HfSi2S6 (P-31m) | DFT (LDA) (remark: doubtful: it includes the strain energy of another functional's geometry) | mixing energy relative to SiS₂ and HfS₂ in the P-3m1 structure: 98.96 meV per atom